Computed values

r2SCAN+D3(BJ)-ATM gives a (010)-oriented AlY4Cl5 surface (C2/m) (3.7-Å-thick slab) an E_vac − E_VBM of 3.05 eV. SOGGA predicts that a neutral La vacancy in LaRhSiN (P4/nmm) (32-atom cell, from the pure elements) (remark: doubtful: it includes the strain energy of another functional's geometry) has a formation energy of 4.96 eV. r2SCAN gives a (100)-oriented NiCoTa surface (I4mm) (6.2-Å-thick slab) a theoretical band gap Eg of 0.00 eV. HISS+SOC gives Ti13Ba2O22 (Cmce) a theoretical widest DOS gap near the Fermi level EF of 0.810 eV and a theoretical HOMO-LUMO gap of 0.810 eV. r2SCAN gives a (110)-oriented Ag5Ti2 surface (I4/mmm) (6.1-Å-thick slab) a WF of 4.11 eV. rVV10 gives the Bi_{Mo} defect in ε-molybdenum trioxide (1-in-8 replacement) a total spin magnetic moment of the cell of 1 μB and a maximum local spin moment of 0.772 μB. SevenNet-l3i5 (machine-learned potential) predicts that the Sb_{Te} defect (site 3 of 3) in CdPb5Se3Te3 (P3m1) (1-in-12 replacement) has a substitution energy E_sub of 0.96 eV. PBEsol predicts that the Er_{V} defect in barium orthovanadate (R-3m) (1-in-8 replacement) has a total spin magnetic moment of the cell of 5 μB and a maximum local spin moment of 3.120 μB. r2SCAN predicts that Cu2Mg2Ca (I4/mmm) has an E_form of -0.06 eV per atom. HSE06 gives La6SbBi5 (C2/m) a density of states within about 0.4 eV of the Fermi energy of 0.111 states/eV per atom. HISS predicts that a (001)-oriented In6TiSc5 surface (Immm) (13.3-Å-thick slab) has a theoretical band gap Eg of 0.00 eV. HSE06 gives a slab cut parallel to the (100) plane of CoBaSi2 (thickness: approx. 10 Å, indexing: ordered cell, substitution: Sr for outermost Ba) a theoretical band gap Eg of 0.00 eV. TASK gives a (001)-oriented AlAu surface (P4/nmm) (21.0-Å-thick slab) a WF of 3.77 eV. r2SCAN+SOC gives the P_{As} defect in Cu9SbAs2S12 (I-42m) (1-in-4 replacement) a density of states within about 0.4 eV of the Fermi energy of 0.181 states/eV per atom. r2SCAN+rVV10 predicts that the (100) surface of NiTi (Pnma) (10.2 Å film) has a density of states within about 0.2 eV of the Fermi energy of 0.903 states/eV per atom. PBEsol predicts that CoCr5 (Cmmm) (remark: doubtful) has a magnetic moment of 0.44 μ_B/atom. r2SCAN predicts that a (110)-oriented InCuRhZr surface (F-43m) (6.8-Å-thick slab) has an avg. NN distance rNN of 2.698 Å, a distance between the top and bottom atomic planes of the slab of 4.717 Å and a shortest interatomic contact of 2.615 Å. HSEsol gives the (100) surface of SrPtGa3 (Cmcm) (6.3 Å film) a WF of 4.04 eV. LDA predicts that the Y_{Sn} defect in calcium orthostannate (Pbam) (1-in-4 replacement) has a total spin magnetic moment of the cell of 0.991 μB and a maximum local spin moment of 0.216 μB. HSE06 gives VMnKF6 (P312) a magnetic moment of 0.78 μ_B/atom. optB88-vdW gives K2RbOCl (P4/mbm) a volume per atom of 27.6 A^3/atom. r2SCAN predicts that Au6Rb4Cs2Sb3As (Pm) (remark: doubtful: it includes the strain energy of another functional's geometry) has an E_mix (ref. CsRb2Au3Sb2 and CsRb2Au3As2, both R-3m) of 2.153 meV per atom. HSE06 gives the (001) surface of NiAuSn4 (P21/c) (13.2 Å film) (remark: doubtful: it includes the strain energy of another functional's geometry) a surface energy of 0.39 J/m². PBEsol gives GaIn2NSb2 (P3m1) a density of states within about 0.2 eV of the Fermi energy of 0.234 states/eV per atom, a GH of 21.25 GPa, a Hill-averaged Young's modulus of 56.57 GPa, a single-crystal elastic constant C11 of 81.31 GPa, a single-crystal elastic constant C12 of 40.07 GPa and a single-crystal elastic constant C13 of 37.96 GPa.